| formula | symmetry | system | functional | remark | result |
|---|---|---|---|---|---|
| rhombohedral BFO | - | Ta_Fe, 1 in 6 | BEEF-vdW | doubtful: it includes the strain energy of another functional's geometry | energy of substitution -4.11 eV |
| Cs4O4Rh | C2/m, #12 | - | AM05 | doubtful | hole effective mass (harmonic mean over directions) 2.608 m₀ |
| Hf3Si(100) surface | I4/mmm, #139 | 8.2 Å film | PET-OMAD-S (machine-learned potential) | - | surface energy per unit area 1.61 J/m² |
| GaMn2Zn | P4/mmm, #123 | - | DFT-r2SCAN | - | mean density of states in a window of roughly ±0.4 eV centred on E_F 0.553 states/eV per atom; spin polarization near the Fermi level -35.27 %; largest on-site spin moment 3.360 Bohr magnetons |
| Ag3CrSe4 | P-43m, #215 | Zn_Ag, 1 in 12 | DFT-PBEsol | - | energy of substitution -1.20 eV |
| TiCoGe | P63mc | - | DFT-HSE06 | - | mean density of states in a window of roughly ±0.2 eV centred on E_F 0.611 states/eV per atom |
| Hf2S3Se | P2_1/m, #11 | isolated sheet, 3 layers | HISS | - | calculated band gap 1.99 eV |
| Ni2Pb3SnZn | Cm, #8 | - | PBEsol+DMFT | - | largest persistent d-electron local moment in the paramagnet 0.052 Bohr magnetons; largest instantaneous d-electron local moment 0.950 Bohr magnetons; quasiparticle mass enhancement 1.137 |
| Al3Ba2In5 | P-4m2, #115 | - | DFT-r2SCAN | - | mean density of states in a window of roughly ±0.4 eV centred on E_F 0.260 states/eV per atom |
| Al5InSb6 | Pm, #6 | neutral V_In, 48-atom cell, from the pure elements | DFT-PBEsol | doubtful | formation energy E_f 2.16 eV |
| Cd3MgTe5Zn(11-20) surface | R3m, #160 | 4.5 Å film | DFT-r2SCAN | - | electron affinity χ 3.13 eV |
| CrB-type yttrium monosilicide | - | Ca_Y, 1 in 16 | DFT-r2SCAN | - | mean density of states in a window of roughly ±0.4 eV centred on E_F 0.493 states/eV per atom |